First-principles data

Cs<sub>2</sub>HgIn<sub>2</sub>Br<sub>6</sub> (P-1)
functional: r2SCAN+rVV10
quadrupole coupling size (Hg): 68.6 MHz
highest NQR line (Hg): 37.2 MHz

Cr<sub>3</sub>Rh<sub>4</sub>Ge (I4/mmm)
functional: r2SCAN with spin–orbit coupling
orbital moments (spins along c, Ge): -0.002 μB
orbital moments (spins along a, Ge): 0.000 μB

Sc<sub>3</sub>Co<sub>7</sub>Al<sub>2</sub> (R-3m)
functional: r2SCAN with spin–orbit coupling
magnetic anisotropy constant: 0.10 MJ/m³
magnetic anisotropy energy: 0.015 meV per magnetic atom

ordered Cd<sub>0.2</sub>Zn<sub>0.8</sub>Se (I-4m2)
functional: DFT (r2SCAN)
rms displacement at 298 K (Cd, c): 0.127 Å
rms displacement at 298 K (Cd, perpendicular to c): 0.134 Å
rms displacement at 298 K (Zn, c): 0.121 Å
rms displacement at 298 K (Zn, perpendicular to c): 0.116 Å
rms displacement at 298 K (Se, c): 0.106 Å
rms displacement at 298 K (Se, perpendicular to c): 0.103 Å

SmCu4Ag (F-43m)
functional: DFT (r2SCAN)
formation energy: -0.2 eV/atom

Y5InSi2 (I4/mcm)
functional: DFT (r2SCAN)
nearest neighbours (Y–Si): 2.91 Å
nearest neighbours (Y–In): 3.30 Å

BaTeSe<sub>4</sub> (C2/c)
functional: r2SCAN+rVV10
formation energy: -0.8 eV/atom

V<sub>3</sub>WFe<sub>2</sub> (Cmmm)
functional: r2SCAN with spin–orbit coupling
orbital moments (spins along b, W): -0.013 μB
orbital moments (spins along a, W): -0.014 μB

AuAlS2 (Cc), 197Au Mössbauer spectrum
functional: DFT (r2SCAN)
quadrupole splitting (Au): -4.96 mm/s
field gradient Vzz (Au): -45.7 ×10²¹ V/m²
field gradient's asymmetry (Au): 0.37

FeNbO<sub>4</sub> (iron(III) niobate) (Pnc2)
functional: DFT (r2SCAN)
Neel temperature: 171 K
mean field temperature: 341 K
Curie Weiss temperature: -385 K
magnon bandwidth: 38 meV
fastest magnon speed: 16 km/s
slowest magnon speed: 2.0 km/s
experimental value: FeNbO4 (monoclinic, P2/c): Néel temperature = 36.81 K (magnetisation), Curie-Weiss temperature = -122 K (fit above 60 K, minor α-Fe2O3 impurity, Curie-Weiss fit)

Sc3IrGa3Ge2 (P-62m)
functional: DFT (r2SCAN)
field gradient Vzz (Ir): 4.13 ×10²¹ V/m²
field gradient's asymmetry (Ir): 0.00

CsSnPS4 (Pnma), electrons
functional: r2SCAN with spin–orbit coupling
highest power factor over relaxation time (300 K): 16 ×10¹⁰ W/(m K² s)
highest power factor over relaxation time (600 K): 25 ×10¹⁰ W/(m K² s)
highest power factor over relaxation time (900 K): 32 ×10¹⁰ W/(m K² s)

CrRh<sub>2</sub>Ir (Ama2), 193Ir Mössbauer effect
functional: DFT (r2SCAN)
quadrupole splitting (Ir): 0.50 mm/s
field gradient Vzz (Ir): 2.97 ×10²¹ V/m²
field gradient's asymmetry (Ir): 0.74

BiTeI on Mo0.75W0.25S2
functional: HSE06 with a spin-orbit shift
theoretical lower sheet's gap: 2.064 eV
theoretical upper sheet's gap: 0.974 eV

PtAu<sub>3</sub> (C2/m)
functional: DFT (r2SCAN)
field gradient Vzz (Pt): -3.97 ×10²¹ V/m²
field gradient's asymmetry (Pt): 0.03

CePuPBr<sub>2</sub> (P3m1)
functional: r2SCAN+rVV10
interband ε2 (0.5 eV): 13
interband ε2 (0.75 eV): 19
interband ε2 (1 eV): 11
interband ε2 (1.25 eV): 4.5
interband ε2 (1.5 eV): 4.0
interband ε2 (2 eV): 2.3

PbOsF<sub>7</sub> (P-1)
functional: r2SCAN+rVV10
field gradient Vzz (Os): 3.59 ×10²¹ V/m²
field gradient's asymmetry (Os): 0.11
quadrupole coupling size (Os): 74.8 MHz
highest NQR line (Os): 37.5 MHz

MnRhPdPt (Pmmm)
functional: r2SCAN with spin–orbit coupling
magnetic anisotropy constant: 2.63 MJ/m³
magnetic anisotropy energy: 0.95 meV per magnetic atom

ZnS (P3m1), electrons
functional: HSE06 with spin–orbit coupling
Seebeck coefficient at 600 K (doping 1e+18 per cm³): -376 μV/K
Seebeck coefficient at 600 K (doping 1e+19 per cm³): -191 μV/K
Seebeck coefficient at 600 K (doping 1e+20 per cm³): -60 μV/K

SiSb (C2/m)
functional: r2SCAN+rVV10 and r2SCAN
electron polaron mass: 0.28 m_e

Ag<sub>3</sub>AuI<sub>8</sub> (C2/m)
functional: r2SCAN+rVV10
field gradient Vzz (Au): 3.61 ×10²¹ V/m²
field gradient's asymmetry (Au): 0.11
quadrupole coupling size (Au): 47.7 MHz
highest NQR line (Au): 23.9 MHz

LaTmO<sub>3</sub> (Pnma), native oxygen interstitial
functional: r2SCAN with HSE06 band edges
remark: 4f levels left out
transition level above valence band (+2/+1): 0.09 eV

Sr6AgZn (I4/mmm)
functional: DFT (r2SCAN)
states at the Fermi level per eV per atom of its element (Sr 4d): 0.56
states at the Fermi level per eV per atom of its element (Ag 4d): 0.033
states at the Fermi level per eV per atom of its element (Zn 3d): 0.004

GeIr<sub>2</sub>Se<sub>5</sub> (P2/m)
functional: HSE06 with spin–orbit coupling
undoped carriers of each sign (600 K): 8.3e+14 per cm³

Mo0.75W0.25Te2 on PbI2
functional: HSE06 with a spin-orbit shift
theoretical lower sheet's gap: 2.450 eV
theoretical upper sheet's gap: 1.328 eV

HgC3NH4Br2 (P-1)
functional: r2SCAN+rVV10
quadrupole coupling size (Hg): 371 MHz
highest NQR line (Hg): 188 MHz

AgAuCl4 (C2/c), O on Cl's site, site 8f at 0.12 0.02 0.41
functional: hybrid DFT (HSE06)
transition level above valence band (+1/0): 0.09 eV
transition level below conduction band (+1/0): 1.68 eV

V<sub>6</sub>IrGa (Amm2), 193Ir Mössbauer effect
functional: DFT (r2SCAN)
quadrupole splitting (Ir): -1.54 mm/s
field gradient Vzz (Ir): -9.94 ×10²¹ V/m²
field gradient's asymmetry (Ir): 0.16

ordered Sr<sub>1.5</sub>Ca<sub>0.5</sub>Cu (C2/m)
functional: DFT (r2SCAN)
field gradient Vzz (Ca): 1.88 ×10²¹ V/m²
field gradient's asymmetry (Ca): 0.41
quadrupole coupling size (Ca): 1.86 MHz
highest NQR line (Ca): 0.391 MHz

YbNi2Sn (Fm-3m)
functional: DFT (r2SCAN)
theoretical band gap with spin-orbit coupling: 0.00 eV

LaAuSb<sub>2</sub> (P4/nmm)
functional: DFT (PBEsol)
longitudinal speed of sound: 3.52 km/s
transverse speed of sound: 1.85 km/s
Debye temperature: 208 K

rock-salt tin(II) telluride
functional: MS2
formation energy: -0.3 eV/atom
experimental value: formation enthalpy = -61.1 kJ/mol (cubic)